Calculated properties

We ran r2SCAN+rVV10 on Ba$_2$AgBi in Fm-3m and found that its bulk modulus K is 31 GPa.
We ran DFT (r2SCAN) on CrNi$_5$ in Cmmm and found that its Re ε$_r$ at 633 nm wavelength is -12 and its imaginary part of the dielectric constant at a wavelength of 633 nm is 28.
We ran DFT (r2SCAN) on beta-NbPd$_3$ and found that its orbital-resolved DOS at E$_F$ for Nb 4d (eV⁻¹ per Nb atom) is 0.85 and its orbital-resolved DOS at E$_F$ for Pd 4d (eV⁻¹ per Pd atom) is 0.15.
When SrMgB$_{12}$ in P4/mmm is calculated with DFT (r2SCAN), the B 2p PDOS per atom integrated over occupied states is 2.6 and the occupied B 2p band centre relative to the VBM is -4.61 eV.
When Ta$_4$ZnAlC$_2$ in P-6m2 is calculated with DFT (r2SCAN), the Al quadrupolar coupling magnitude is 14.3 MHz, the maximum aluminum nuclear quadrupole resonance (NQR) frequency is 4.30 MHz, the electric field gradient (EFG) V$_{zz}$ at carbon nuclei is 0.23 ×10²¹ V/m² and the η of the EFG at C is 0.00.
When Sc5MnIr6 in Immm is calculated with DFT (r2SCAN), the orbital-resolved DOS at E$_F$ for Sc 3d (eV⁻¹ per Sc atom) is 0.14, the orbital-resolved DOS at E$_F$ for Mn 3d (eV⁻¹ per Mn atom) is 0.14 and the orbital-resolved DOS at E$_F$ for Ir 5d (eV⁻¹ per Ir atom) is 0.17.
We ran DFT (r2SCAN) on La10Sn3As3 in P-62m and found that its volume magnetization μ$_{0M}$ is 0.023 T and its DOS spin polarization at E$_F$ is 8 %.
When KTlZrF$_6$ in P-31c is calculated with DFT (r2SCAN), the distance to the convex hull is 52 meV per atom, the cohesive energy is 4.92 eV per atom, the mass density is 4.18 g/cm^3 and the ΔE$_f$ with SOC is -3.354 eV per atom.
When BaO in P63/mmc is calculated with hybrid DFT (HSE06), the computed smallest valence-to-conduction band separation at the same k-point is 3.49 eV and the computed SOC-corrected band gap is 3.47 eV. Measurements on BaO (NaCl type, Fm-3m) find a smallest direct gap of 3.98 eV (single crystal, 2 K, direct gap at X point). Measurements on BaO (rocksalt, Fm-3m) find a band gap of 4.0 eV.
We ran r2SCAN+rVV10 on C$_{12}$H$_{15}$NOS in P-1 and found that its average volume per atom is 9 Å³/atom.
When C$_3$H$_9$IN$_6$O in P-1 is calculated with r2SCAN+rVV10, the distance to the convex hull is 26 meV per atom, the cohesive energy is 4.25 eV per atom, the mass density is 2.17 g/cm^3 and the ΔE$_f$ with SOC is -0.386 eV per atom.
When BaCuCmSe3 in Cmcm is calculated with r2SCAN+rVV10, the electron band mass is 0.61 mₑ.
When MnCoGe$_4$ in I4/m is calculated with r2SCAN with spin–orbit coupling, the magnetic anisotropy energy density is -0.78 MJ/m³, the magnetocrystalline anisotropy energy is -0.22 meV per magnetic atom and the spin-only magnetisation is 0.12 T.
When Nb$_2$Ni$_3$Ga in P6$_3$/mmc is calculated with DFT (r2SCAN), the nearest-neighbour spacing d(Ni–Ni) is 2.38 Å, the nearest-neighbour bond length d(Ni–Ga) is 2.42 Å and the nearest-neighbour bond length d(Nb–Ni) is 2.80 Å.
When BaCrAsO$_6$ in P312 is calculated with r2SCAN+U shifted to the HSE06 gap, the computed absorption edge offset above E$_g$ is 0.07 eV, the photon energy at which the direct absorption coefficient reaches 10 μm⁻¹ is 3.43 eV, the α$_{dir}$(589 nm) is 0.00 per μm and the η$_{max}$ of an ideal 0.5 μm thick solar cell (direct transitions only) is 8.3 %.
We ran DFT (r2SCAN) on LaPd2In4 in Pnma and found that its orbital-resolved DOS at E$_F$ for La 5d (eV⁻¹ per La atom) is 0.56, its orbital-resolved DOS at E$_F$ for La 4f (eV⁻¹ per La atom) is 0.096, its orbital-resolved DOS at E$_F$ for Pd 4d (eV⁻¹ per Pd atom) is 0.16, its orbital-resolved DOS at E$_F$ for In 5s (eV⁻¹ per In atom) is 0.058 and its orbital-resolved DOS at E$_F$ for In 5p (eV⁻¹ per In atom) is 0.31.
When Li$_2$MgSiSe$_4$ in Pmn2$_1$ is calculated with DFT (r2SCAN), the Bader partial charge averaged over Li sites is 0.88 e, the Bader partial charge averaged over Mg sites is 1.65 e, the Bader partial charge averaged over Si sites is 2.29 e and the Bader partial charge averaged over Se sites is -1.43 e.
When RbSrInO$_3$ in Cmcm is calculated with DFT (r2SCAN), the electric field gradient (EFG) V$_{zz}$ at rubidium nuclei is 8.66 ×10²¹ V/m², the η of the EFG at Rb is 0.19, the Rb quadrupolar coupling magnitude is 28.0 MHz, the maximum rubidium nuclear quadrupole resonance (NQR) frequency is 14.1 MHz, the electric field gradient (EFG) V$_{zz}$ at strontium nuclei is 2.75 ×10²¹ V/m² and the η of the EFG at Sr is 0.33.
We ran DFT (r2SCAN) on Ca$_2$MgPt$_2$In$_3$ in Cm and found that its spectral extent of optical hyperbolicity is 0.00 eV and its mean imaginary part of the interband dielectric function from 800 to 2500 nm is 30.
We ran DFT (r2SCAN) on Sc$_4$GaC$_2$Sb in P-6m2 and found that its bulk modulus K is 101 GPa.
When Ag2Te2O5 in Ima2 is calculated with r2SCAN+rVV10, the ∂E$_g$/∂p is -15.0 meV/GPa, the computed band gap volume deformation potential is 0.71 eV and the B is 47.1 GPa.
We ran DFT (r2SCAN) on La$_4$RhPd$_3$ in Pmm2 and found that its elastic stiffness C11 is 99.1 GPa, its elastic stiffness C12 is 61.1 GPa, its elastic stiffness C13 is 54.1 GPa, its elastic stiffness C22 is 90.6 GPa, its elastic stiffness C23 is 71.7 GPa and its elastic stiffness C33 is 95.0 GPa.
When Cr$_2$S$_2$ICl in Pmm2 is calculated with r2SCAN+rVV10, the absolute value of the spin moment μ$_S$ at the Cr site (SOC included) is 2.79 μ_B and the total m$_s$ (with SOC) is 6.00 μB per formula unit.
When MnHf$_3$Se$_8$ in R-3m is calculated with r2SCAN+rVV10, the electric field gradient (EFG) V$_{zz}$ at manganese nuclei is -1.52 ×10²¹ V/m², the η of the EFG at Mn is 0.00, the Mn quadrupolar coupling magnitude is 12.1 MHz, the maximum manganese nuclear quadrupole resonance (NQR) frequency is 3.63 MHz, the electric field gradient (EFG) V$_{zz}$ at hafnium nuclei is -5.19 ×10²¹ V/m² and the η of the EFG at Hf is 0.71.